DFT results

| Compound | Symmetry | Theory | Result |
|---|---|---|---|
| CaMgIn4 | Immm | r²SCAN | resistivity times mean free path along worst axis 22.4 ×10⁻¹⁶ Ω m² |
| Cs3Sb2Br9 | P-3m1 | r2SCAN+rVV10 | field gradient Vzz (Sb) -3.97 ×10²¹ V/m²; field gradient's asymmetry (Sb) 0.00; quadrupole coupling size (Sb) 52.1 MHz; highest NQR line (Sb) 15.6 MHz |
| BaCu3 | R-3m | r²SCAN | states at the Fermi level 0.41 per eV per atom |
| Ca2HfPt4Si3 | P-4m2 | r²SCAN | mean Bader basin volume (Ca) 13.0 Å³; mean Bader basin volume (Hf) 14.3 Å³; mean Bader basin volume (Pt) 25.2 Å³; mean Bader basin volume (Si) 14.3 Å³ |
| LaIr2Ge2 | P4/nmm | r²SCAN | shear modulus 57.2 GPa; Young's modulus 154 GPa; Poisson ratio 0.34; density 11.9 g/cm³; hydrostatic bulk modulus 162 GPa; universal anisotropy index 0.12 |
| Cs2LiRhI6 | P-3m1 | r2SCAN+rVV10 shifted to the HSE06 gap | refractive index at long wavelengths 2.19; electronic permittivity 4.78; refractive index at 589 nm 2.46; birefringence at long wavelengths 0.064; birefringence at 589 nm 0.184; onset of direct absorption at 1 per μm 2.33 eV |
| MgHf4Zr5 | P4/mmm | r²SCAN | formation energy 0.05 eV per atom |
| SrRhAl4 | Pmma | r²SCAN | unscreened plasma energy of free electrons 3.99 eV; least unscreened plasma energy over polarisations 3.26 eV; lowest plasmon 14.20 eV; sunlight absorbed by an opaque piece 46 %; daylight through a 10 nm film 19 %; width of hyperbolic range 0.00 eV |
| KCuZrTe3 | P21/m | r2SCAN+rVV10 | energy above hull 0.0 meV/atom; cohesive energy 4.04 eV/atom; density 5.39 g/cm³; formation energy with spin-orbit coupling -0.937 eV/atom |
| C8H17B10NO | P21 | r2SCAN+rVV10 | hole mass (along b) 22 m_e |
| La5Sc4 | I4/mmm | r²SCAN | log moment slope with log volume 2.43; hydrostatic bulk modulus 32.1 GPa |
| Na4La3BiS8 | R-3m | r2SCAN+rVV10 shifted to the HSE06 gap | onset of direct absorption at 1 per μm 3.61 eV; computed onset above band gap 0.44 eV; onset of direct absorption at 10 per μm 3.77 eV; direct absorption at 589 nm 0.00 per μm; efficiency of an ideal solar cell 0.5 μm thick by direct absorption 0.7 % |